First-principles data

r2SCAN run on tetragonal CaLaSi₄ [I4̄m2, No. 119] finished: E_form = -0.57 eV per atom
r2SCAN run on tetragonal Sr₅Al₃F₁₉ [I4/m, No. 87] finished: in-plane (ab) electron effective mass = 0.56 m_0, effective mass of electrons along the crystallographic c axis = 0.59 m_0
r2SCAN run on Ca2Pt4GaAl3 [P-4m2] finished: average Bader volume of Ca = 13.5 Å³, average Bader volume of Pt = 30.9 Å³, average Bader volume of Ga = 14.9 Å³, average Bader volume of Al = 7.1 Å³
r2SCAN run on monoclinic Li₄CrU₃S₈ [C2/m, No. 12] finished: Fermi-level density of states = 0.19 per eV per atom
r2SCAN run on Sr2Au3Zn4Al [P-4m2] finished: average Bader volume of Sr = 18.9 Å³, average Bader volume of Au = 28.3 Å³, average Bader volume of Zn = 17.5 Å³, average Bader volume of Al = 16.2 Å³
r2SCAN run on tetragonal ZrPd₉Bi₂ [P4/mmm, No. 123] finished: volume per atom = 16.8 Å^3/atom
r2SCAN run on trigonal Ag₂ScZr₂S₆ [P3̄1m, No. 162] finished: Zr-site V_zz = -1.08 ×10²¹ V/m², Zr quadrupolar asymmetry parameter η_Q = 0.00, Zr quadrupolar coupling constant C_Q (absolute value) = 4.59 MHz, highest nuclear quadrupole resonance frequency of zirconium = 1.38 MHz, S-site V_zz = -2.81 ×10²¹ V/m², S quadrupolar asymmetry parameter η_Q = 0.22
r2SCAN+rVV10 run on rhombohedral K₂ZrI₆ [R3̄, No. 148] finished: E_form = -1.36 eV per atom